Simulation summary

- Ca3HgF8 in Pm-3m, cubic: DFT (LDA) (remark: doubtful: it includes the strain energy of another functional's geometry) energy of mixing ΔE_mix (reference states: CaF2 and HgF2, both in space group Fm-3m) 3.736 meV/atom